DD-r2SCANH predicts that K$_{6}$Cd$_{6}$OCl$_{17}$ (C2, no. 5) (remark: doubtful) has a theoretical largest eigenvalue gap in the neighborhood of the Fermi level of 4.465 eV.
GGA-PBEsol gives the lanthanum scandium nickel phosphide LaScNiP$_{2}$ (P6$_{3}$mc, no. 186) an elastic stiffness coefficient c$_{33}$ of 190.1 GPa, an elastic stiffness coefficient c$_{44}$ of 83.45 GPa, an isotropic Poisson ratio (VRH) of 0.245, a polycrystalline P-wave velocity of 6.181 km/s, a v$_{t}$ (polycrystal) of 3.593 km/s and a θ$_{D}$^el of 449.5 K.
HISS gives the (100) surface of HgGeSe (Pmn21) (9.7 Å film) a theoretical bandgap of 0.82 eV.
GGA-PBEsol predicts that a thin (110)-oriented layer of cesium rubidium scandium fluoride Cs$_{2}$RbScF$_{6}$ (ca. 13 Å thick, in the ordered crystal's own setting) has a valence band maximum below the vacuum level of 7.10 eV.
HSE06 predicts that O on the C site in titanium gold carbide Ti$_{3}$AuC (Pm-3m, no. 221) (1-in-8 replacement) has an electronic density of states near the Fermi level (within about 0.4 eV) of 0.358 states/eV per atom.
HISS gives the neutral W vacancy (site 1 of 2) in W$_{2}$Ru$_{3}$Co$_{3}$ intermetallic (P-6m2, no. 187) (24 atoms/cell) an electronic density of states near the Fermi level (within about 0.4 eV) of 0.433 states/eV per atom, a spin polarization near E$_{F}$ of -9.56 %, a total spin moment per cell of 17.09 μB and a highest spin moment of any atom of 2.017 μB.
r²SCAN gives the (11-20) facet of MgSc$_{4}$PdCu$_{2}$ intermetallic (R-3m, no. 166) (9.3 Å thick film) an electronic density of states near the Fermi level (within about 0.2 eV) of 0.860 states/eV per atom.
LDA predicts that Ag4Cu4Ti2SeS7 (Cm) (middle pair) (remark: doubtful: it includes the strain energy of another functional's geometry) has a pairwise interaction energy ΔE$_{int}$ (positive = repulsive) of -0.026 eV.